First-principles data

## Hg4ZnSe2Te3 [R3m], (11-20) surface, 8.9 Å film
MS1 results
electron affinity (EA): 4.29 eV

## Ta<sub>2</sub>ZrHfSi<sub>2</sub>(100) surface [#107], 3.8 Å film
DFT-HSE06 results
remark: doubtful: it includes the strain energy of another functional's geometry
γ<sub>surf</sub>: 2.62 J m⁻²

## Sn<sub>4</sub>AuSb<sub>3</sub>(010) surface [#31], 8.0 Å film
DFT-HSE06 results
calculated minimum direct band gap: 0.769 eV

## Zr2RuPd [P4/mmm]
WC results
density of states within about 0.2 eV of the Fermi energy: 0.839 states/eV per atom
Fermi velocity averaged over the Fermi surface: 4.164 10⁵ m/s

## ZnBeS<sub>2</sub> [#122], neutral Be vacancy, 32-atom cell
DFT (LDA) results
calculated maximum gap around the Fermi energy: 2.856 eV
calculated energy gap between occupied and unoccupied states: 0.000 eV

## LaCN<sub>2</sub>F [#63], substitutional Ti impurity at the La site, 1 in 6
DFT (LDA) results
remark: doubtful: it includes the strain energy of another functional's geometry
substitutional energy: 4.47 eV

## ZnY<sub>3</sub>N(100) surface [#63], 5.3 Å film
DFT-r2SCAN results
electron work function: 2.60 eV

## Pb5SSe4 [I4/m], (110) surface, 13.6 Å film
WC results
calculated minimum direct band gap: 1.038 eV

## FeTaZr<sub>2</sub>(110) surface [#99], 8.8 Å film
DFT-r2SCAN results
electron work function: 3.97 eV

## M-type TaLuO<sub>4</sub>, substitutional Mn impurity at the Lu site, 1 in 4
MS-B86bl results
M<sub>tot</sub> per cell: 4 μB
maximum site-projected spin moment: 3.691 μB

## SnHf<sub>4</sub>C<sub>2</sub>Se [#187]
optPBE-vdW results
remark: doubtful: it includes the strain energy of another functional's geometry
E<sub>f</sub>: -1.01 eV atom⁻¹

## NbK<sub>7</sub>As<sub>4</sub> [#31], neutral K vacancy (3-fold site), 24-atom cell, from the pure elements
DFT-r2SCAN results
ΔE<sub>f</sub>: 1.37 eV